First-principles data

Q: What does HSE06 give for Sc2HfIn (space group P4/mmm)?
A: The calculated energy gap is 0.0 eV.